- aqueous-phase peroxyacetic acid oxidation of the Si-H bond in a Si(SiH<sub>3</sub>)(SnH<sub>3</sub>)(OH)-H cluster representing SiGeSn, 3 further explicit waters, etchant at 1 mol/L, multistep oxidation: ωB97M-V/C-PCM//B3LYP-D4 (remark: this method missed its lab check) maximum Gibbs energy rise from the reactants or any minimum to a later transition state at 25 °C 109.2 kJ/mol, log10 of the Eyring rate constant per bond (s⁻¹) at 25 °C and 1 M etchant -6.3
- Si-N bond breaking in silicon nitride (modeled by the cluster Si(NH<sub>2</sub>)<sub>2</sub>(OH)-N(SiH<sub>3</sub>)<sub>2</sub>) by an aqueous F⁻/NH<sub>4</sub>⁺ etchant, 3 further explicit waters, etchant at 1 mol/L, its parts already together, an alternative to the lowest path found, associative path: ωB97M-V/SMD//B3LYP-D4 (remark: this method missed its lab check; ωB97M-V's Si-N barriers are far below those from measured etch rates) maximum Gibbs energy rise from the reactants or any minimum to a later transition state at 25 °C 84.9 kJ/mol
- Si-H bond oxidation by H<sub>2</sub>O<sub>2</sub> together with HF in water, with the SiH<sub>2</sub>(SiH<sub>3</sub>)-H cluster representing silicon, 3 further explicit waters, etchant at 1 mol/L, its parts already together, multistep oxidation: LC-ωPBE-D3(BJ)/SMD//B3LYP-D4 (remark: this method missed its lab check) maximum Gibbs energy rise from the reactants or any minimum to a later transition state at 25 °C 153.6 kJ/mol, log10 of the Eyring rate constant per bond (s⁻¹) at 25 °C and 1 M preassociated etchant -14.1
- acetic acid-assisted hydrolysis of the Si-N bond of Si(NHSiH<sub>3</sub>)<sub>2</sub>F-NHSiH<sub>3</sub> (a cluster model of silicon nitride) in aqueous solution, 3 further explicit waters, etchant at 1 mol/L, associative path: ωB97M-V/C-PCM//B3LYP-D4 (remark: this method missed its lab check; ωB97M-V's Si-N barriers are far below those from measured etch rates) maximum Gibbs energy rise from the reactants or any minimum to a later transition state at 25 °C 55.8 kJ/mol, log10 of the Eyring rate constant per bond (s⁻¹) at 25 °C and 1 M etchant 3.0
- the aqueous cleavage of the Si-O bond of Si(CH2NH2)(OH)2-OSiH3 (a cluster model of a low-k film or a silane's monolayer) by F⁻, 3 further explicit waters, etchant at 1 mol/L, an alternative to the lowest path found, associative path: LC-ωPBE-D3(BJ)/SMD//B3LYP-D4 (remark: this method missed its lab check) maximum Gibbs energy rise from the reactants or any minimum to a later transition state at 25 °C 66.0 kJ/mol
- H<sub>3</sub>PO<sub>4</sub> attack on a Si(OH)<sub>2</sub>F-OSiH<sub>3</sub> cluster representing SiO<sub>2</sub> with Si–O bond rupture in aqueous medium, 4 further explicit waters, etchant at 1 mol/L, associative path: ωB97M-V/SMD//B3LYP-D4 (remark: this method missed its lab check) maximum Gibbs energy rise from the reactants or any minimum to a later transition state at 25 °C 63.7 kJ/mol, log10 of the Eyring rate constant per bond (s⁻¹) at 25 °C and 1 M etchant 1.6, log_10 of the per-bond second-order Eyring rate constant (M⁻¹ s⁻¹) at 25 °C in the dilute limit 1.6
- oxidation of the Ge–Si bond in GeH(SiH<sub>3</sub>)<sub>2</sub>-SiH<sub>3</sub> (a cluster model of SiGe) by aqueous H<sub>2</sub>O<sub>2</sub> in the presence of NH<sub>3</sub>, 3 further explicit waters, etchant at 1 mol/L, its parts already together, multistep oxidation: LC-ωPBE-D3(BJ)/SMD//B3LYP-D4 (remark: this method missed its lab check; ωB97M-V's barriers for Ge and SiGe are far above those from measured etch rates) maximum Gibbs energy rise from the reactants or any minimum to a later transition state at 25 °C 105.4 kJ/mol, log10 of the Eyring rate constant per bond (s⁻¹) at 25 °C and 1 M preassociated etchant -5.7
- HO<sub>2</sub>⁻-mediated cleavage of the Si-N bond of the silicon nitride cluster model Si(NH<sub>2</sub>)(OH)<sub>2</sub>-NHSiH<sub>3</sub> in water, the O-O bond of HO<sub>2</sub>⁻ staying intact, 3 further explicit waters, etchant at 1 mol/L, an alternative to the lowest path found, associative path: ωB97M-V/C-PCM//B3LYP-D4 (remark: this method missed its lab check; ωB97M-V's Si-N barriers are far below those from measured etch rates) maximum Gibbs energy rise from the reactants or any minimum to a later transition state at 25 °C 59.5 kJ/mol
- the aqueous cleavage of the Si-C bond of Si(OSiH3)2(OH)-CH3 (a cluster model of a low-k organosilicate) by NH2O⁻, 3 further explicit waters, etchant at 1 mol/L, an alternative to the lowest path found, associative path: ωB97M-V/SMD//B3LYP-D4 (remark: this method missed its lab check) maximum Gibbs energy rise from the reactants or any minimum to a later transition state at 25 °C 150.4 kJ/mol
- aqueous cleavage of the Si-Cl bond of Si(SiH3)3-Cl (a cluster model of silicon after a halogen's etch) by water (helped by F⁻), 3 further explicit waters, etchant at 1 mol/L, direct path with no adduct: LC-ωPBE-D3(BJ)/SMD//B3LYP-D4 (remark: this method missed its lab check; another of the molecules may react from a side branch more easily; rough, as its top isn't a saddle) maximum Gibbs energy rise from the reactants or any minimum to a later transition state at 25 °C 40.7 kJ/mol, log10 of the Eyring rate constant per bond (s⁻¹) at 25 °C and 1 M etchant 5.7
- aqueous-phase hydrolysis of the W-O linkage by water in the WO<sub>2</sub>(OH)-OWO<sub>2</sub>OH cluster representing WO<sub>3</sub>, 4 further explicit waters, in pure water, hydrolysis: ωB97M-V/SMD//B3LYP-D4 (remark: this method missed its lab check; the metal has fewer neighbors than in many solids, so may react far more easily than its film; the metal may hold too few waters; ωB97M-V's barriers on metals are below measured ones; forms with a further bridge, which can be much lower, were left out) maximum Gibbs energy rise from the reactants or any minimum to a later transition state at 25 °C 43.0 kJ/mol, base-10 logarithm of the per-bond Eyring rate (s⁻¹) in neat water at 25 °C 5.3
- the aqueous cleavage of the Si-N bond of SiCl(OH)2-NHSiH3 (a cluster model of nitride with leftover Cl) by H2F3⁻, 3 further explicit waters, etchant at 1 mol/L, associative path: ωB97M-V/C-PCM//B3LYP-D4 (remark: this method missed its lab check; ωB97M-V's Si-N barriers are far below those from measured etch rates) maximum Gibbs energy rise from the reactants or any minimum to a later transition state at 25 °C 38.1 kJ/mol, log10 of the Eyring rate constant per bond (s⁻¹) at 25 °C and 1 M etchant 6.1